{"compound": "fluorite-type CoSi2", "space_group": "Fm-3m", "system": "(111) surface, 9.2 Å film", "method": "DFT (PBEsol)", "density of states within about 0.2 eV of the Fermi energy [states/eV per atom]": 0.694}
{"compound": "Fe1 Li1 S1 Se1", "space_group": "#156", "method": "DFT-LDA", "softest optical mode frequency at q = 0 (negative if unstable) [cm⁻¹]": 83.82}
{"compound": "cristobalite-type boron arsenate", "system": "point defect Ge_As, 1 in 5", "method": "DFT (PBE)", "net spin magnetic moment per cell [μ_B]": 1, "largest single-site spin moment (m_max) [μ_B]": 0.102}
{"compound": "BST 50/50", "space_group": "#160", "system": "neutral point defect V_Sr, 40-atom cell", "method": "DFT (PBEsol)", "average outward breathing displacement of the defect's nearest neighbours [Å]": 0.086, "largest displacement magnitude among host-lattice atoms [Å]": 0.105}
{"compound": "bcc elemental iron (001) surface", "system": "18.4 Å film", "method": "LDA (VWN)", "remark": "doubtful: it includes the strain energy of another functional's geometry", "γ_surf [J/m²]": 3.43, "observed": "Fe (Im-3m): mean surface energy = 1.95 J/m² (in ultra high vacuum or helium)"}
{"compound": "CuTiGe", "space_group": "Cmcm", "system": "(100) surface, 3.8 Å film", "method": "DFT (PBE)", "mean nearest-neighbor separation [Å]": 2.556, "slab thickness between the outermost nuclei [Å]": 2.240, "shortest interatomic contact [Å]": 2.555}
{"compound": "h-TiAl2", "system": "neutral point defect C_i, 36-atom cell", "method": "DFT-LDA", "density of states within about 0.4 eV of the Fermi energy [states/eV per atom]": 0.466}
{"compound": "Hg1 P4 (010) surface", "space_group": "#14", "system": "7.8 Å film", "method": "DFT (PBEsol)", "electron affinity [eV]": 4.52}
{"compound": "Cd1 Cu1 Se2 (11-20) surface", "space_group": "#160", "system": "8.0 Å film", "method": "DFT (PBEsol)", "density of states within about 0.2 eV of the Fermi energy [states/eV per atom]": 0.575}
{"compound": "Ga1 O3 Sc1", "space_group": "#62", "method": "r2SCAN meta-GGA", "calculated smallest valence-to-conduction band gap at the same k-point [eV]": 5.106}
{"compound": "Ge1 Mg2 Se3 (11-20) surface", "space_group": "#164", "system": "3.9 Å film", "method": "HSE06 hybrid DFT", "electron affinity [eV]": 3.34}
{"compound": "In3Al2As3Sb2", "space_group": "Cm", "system": "neutral In interstitial, 30-atom cell, from the pure elements", "method": "r²SCAN+rVV10", "remark": "doubtful: it includes the strain energy of another functional's geometry", "defect formation enthalpy ΔH_f [eV]": 2.12}
{"compound": "molybdic anhydride-II", "space_group": "#11", "system": "nanosheet, 2 layers", "method": "r2SCAN meta-GGA", "electron effective mass [m₀]": 0.68}
{"compound": "HfSiC2", "space_group": "R3m", "method": "DFT (PBEsol)", "unit cell dimension a [Å]": 3.279, "length of lattice vector c [Å]": 16.69, "ρ [g/cm3]": 7.392, "mean nearest-neighbor separation [Å]": 1.963, "shortest interatomic contact [Å]": 1.891}
{"compound": "Hf1 S4 Zr1", "space_group": "#12", "system": "nanosheet, 2 layers", "method": "PBE+D3(BJ)", "IP [eV]": 6.34}
{"compound": "dipalladium silicide", "space_group": "#225", "system": "point defect Cu_Pd, 1 in 16", "method": "DFT (PBEsol)", "remark": "doubtful: the average over energy may be far from the value at the Fermi level itself, and can even change the other way", "density of states within about 0.4 eV of the Fermi energy [states/eV per atom]": 0.459}